Computed values

SnGe2(110) surface (Imma, no. 74) (4.0 Å film, hydrogen-capped) was studied in r2SCAN meta-GGA, where its film thickness t between the outermost non-hydrogen atom centers equals 3.434 Å and its shortest distance between non-H atoms equals 2.423 Å.